Calculated properties

According to rev-vdW-DF2, Ti(N(CH$_{3}$)$_{2}$)Cl$_{2}$* → TiCl$_{2}$* + N(CH$_{3}$)$_{2}$* on the N/Ti-terminated TiN(100) surface has a stretched Ti-N bond length in the TS geometry (bond breaking) of 3.40 Å, a TS imaginary mode frequency with a frozen slab (absolute value) of 151 cm^-1, a net charge on the adsorbate at the saddle point (Bader partitioning) of -0.65 e and a ZPE correction to the forward barrier of -0.04 eV.